Calculated properties

Q: What does GGA-PBEsol give for the band of the Hf-O stretch of OH bonded to Hf (mixed with the motion of the slab's own bonds; the highest in wavenumber of 3 such; one mode per cell) at the reacting site before the step Hf-O-H* + SiCl4 → Hf-O-SiCl3* + HCl (earlier: HfCl4 binds at O-H and loses Cl as HCl, then H2O replaces the grafted group's Cl with OH, releasing HCl (three times)) on α-cristobalite SiO2(101) with a single-silanol density of 4.9 nm⁻² (1.6 nm² supercell)?
A: The mean length of the bonds involved in the stretch is 1.914 Å.

Task: estimate the r2SCAN+rVV10 result for the band of the Si-C stretch of CH3 bonded to Si (mixed with the wag of SiH2 bonded to C and Ge; one mode per cell) at the reacting site after the step SiH3CH3(g) → SiH2CH3* + H* (at neighbouring atoms of two dimers in one row (bare Ge and bare Ge)) on clean Si(001)-2×1 (2.4 nm² cell) (remark: the product may have lower forms).
Answer: mean length of the bonds involved in the stretch 1.871 Å, axial component of the bond's Cartesian interatomic force constant 14.1 eV/Å² and contrib. of named motion to band 64 %

Task: estimate the r2SCAN+rVV10 result for the band of the antisymmetric N-H stretch of weakly hydrogen-bonded NH2 bonded to Si (2 modes per cell) at the reacting site after the step N-H* + Hf(MeCp)2Me(OMe) → N-Hf(MeCp)2(OMe)* + CH4 on β-Si3N4(0001) with 6.0 NH2 and 6.0 NH per nm² (1.5 nm² cell) (remark: the product may have lower forms).
Answer: mean length of the bonds involved in the stretch 1.012 Å, axial component of the bond's Cartesian interatomic force constant 41.7 eV/Å² and hydrogen-bond length from H to N or O 2.30 Å